Computed values

hexagonal BN, C–Al defect pair (C_B–Al_B), at the measured lattice, charge 0, spin 1/2, about C1 symmetry, nucleus: B with 3 N at 1.41 to 1.49 Å, 2.58 Å from the atom with the most spin / r²SCAN on HSE06 geometries / CQ(¹¹B): 3.40 MHz / net unpaired spin inside the atomic Voronoi polyhedron: 0.043 electrons